* Cl1 F1 K2 (P4/mmm, No. 123): LDA hole mass (harmonic mean over directions) 1.925 m_e
* C3 Ge3 Pb1 Si5 (P3m1, No. 156): PBEsol volume 17 Å³ per atom
* inverse perovskite Ba3PbO (Pm-3m): SevenNet-l3i5 (machine-learned potential) formation energy -1.4 eV per atom
* Bi1 La1 O3 (R3c, No. 161): PBEsol volume 17 Å³ per atom